Computed values

Q: What does RPBE//rev-vdW-DF2 give for the H-transfer step from adsorbed SiH₂ to the Ru(10-15) surface, SiH₂* → SiH* + H* (remark: not checked against measurements)?
A: The reaction energy at infinite separation of the adsorbed species is -0.98 eV.

Q: What does optB88-vdW//r2SCAN+rVV10 give for the reaction iPrOH → C3H7O* + H* (by C-H scission; iPrOH = isopropanol) on clean Mo(110) surface (slab cell with a surface area of 1.12 nm²) (remark: not checked against measurements)?
A: The reaction energy with the products still adsorbed and the surface annealed, referenced to the separated reactants is -1.52 eV.

Task: estimate the r2SCAN+rVV10//rev-vdW-DF2 result for SiClI(ads) → SiI(ads) + Cl(ads) on Si-terminated IrSi(011) (axes b < a < c) (remark: not checked against measurements; an adsorbate has partly split).
Answer: reaction energy at infinite separation of the adsorbed species 0.08 eV

Task: estimate the rev-vdW-DF2 result for CNH₂* → NH₂* + C* on Si-terminated CoSi₂(111) (remark: not checked against measurements; the surface itself rearranges).
Answer: reaction energy at infinite separation of the adsorbed species 0.35 eV

Task: estimate the ωB97M-V//r2SCAN+rVV10 with a CCSD(T) cluster correction result for the reaction SiH2(g) + H* → SiH3* (insertion in a surface bond) at a surface Si atom on H/Si(001)-(2×1) with ε∥ = +3.0% (lateral cell area of 2.51 nm²) (remark: not checked against measurements; a structure isn't fully relaxed).
Answer: ΔE_rxn from the separated reactants to the product -2.74 eV

Task: estimate the rev-vdW-DF2 result for the H-transfer step from adsorbed BH₂ to the Cu(111) surface, BH₂* → BH* + H* (remark: not checked against measurements).
Answer: reaction energy at infinite separation of the adsorbed species 0.27 eV

Q: What does r2SCAN+rVV10//rev-vdW-DF2 give for the reaction Rh(CH₂CHCH₂)(CO)₂* + O* → Rh(CH₂CHCH₂)(CO)* + CO₂* on the Rh(211) surface (remark: this method puts whole depositions too far uphill; the slab's lower magnetic state isn't used)?
A: The reaction energy at infinite separation of the adsorbed species is 0.03 eV.

Q: What does RPBE//rev-vdW-DF2 give for the reaction SiCl3F* → SiCl2F* + Cl* on Si-terminated MnP-type RhSi(011) (axes b < a < c) (remark: not checked against measurements)?
A: The reaction energy at infinite separation of the adsorbed species is -0.91 eV.